Compound  System  Functional  Remark  Result
amorphous Si3N4 with 4.3 NH2 and 4.3 NH per nm²  reaction N-H* + Ru(tmm)(CO)3 → N-Ru(CO)3(tmm·H)* (Ru(tmm)(CO)3 = tricarbonyl(trimethylenemethane)ruthenium) at a full inhibitor layer of butyltrihydroxysilane (bound by Si(nBu)(OH)3 + NH2* → SiC4H11O3* + NH3; 3.4 per nm²), 1.16 nm² cell  optB88-vdW//r²SCAN+rVV10  not checked against measurements; from a constrained structure, not a true saddle; its edge-sharing tetrahedra may be unusually reactive; one patch of a glass that a learned potential made; the slab has a lower form  ΔE‡ relative to the separated reactants 3.76 eV; activation barrier from the adsorbed state 4.48 eV; shift of the transition-state energy by the inhibitor, inhibited less uninhibited surface, each at its best site 3.63 eV
amorphous SiO2 with 4.1 OH per nm²  reaction Ru(tmm)(CO)3 → Ru(tmm)(CO)2* + CO (Ru(tmm)(CO)3 = tricarbonyl(trimethylenemethane)ruthenium) at a full inhibitor layer of CF3COOH (bound by CF3COOH + OH* → C2O2F3* + H2O; 3.4 per nm²), less one molecule per cell,, 1.45 nm² cell  ωB97M-V//r²SCAN+rVV10  not checked against measurements; an unconfirmed saddle; one patch of a glass that a learned potential made; the slab has a lower form  ΔE‡ relative to the separated reactants 1.10 eV; activation barrier from the adsorbed state 1.77 eV; shift of the transition-state energy by the inhibitor, inhibited less uninhibited surface, each at its best site 0.26 eV
pristine Ru(0001)  reaction [C4H9S]* + Ru(EtCp)2 → EtCp* + [C4H9S]Ru(EtCp) (Ru(EtCp)2 = bis(ethylcyclopentadienyl)ruthenium) at a full inhibitor layer of butanethiol (bound by BuSH → C4H9S* + ½ H2; 5.7 per nm²), less one molecule per cell,, cell footprint 1.57 nm²  r²SCAN+rVV10  not checked against measurements; an inhibitor lifts off the surface, over an unknown barrier; includes a rearrangement of the surface; its electronic state is in doubt; the top may be a constrained point on the way into the layer  ΔE‡ relative to the separated reactants 2.70 eV
amorphous Al2O3 with 7.2×10¹⁴ OH/cm²  reaction Mo(CO)6 → Mo(CO)5* + CO at a full inhibitor layer of ethanethiol (bound by EtSH + OH* → C2H5S* + H2O; 4.5 per nm²), cell footprint 1.11 nm²  ωB97M-V//r²SCAN+rVV10  not checked against measurements; from a constrained structure, not a true saddle; one patch of a glass that a learned potential made; the slab has a lower form  ΔE‡ relative to the separated reactants 2.24 eV; activation barrier from the adsorbed state 2.79 eV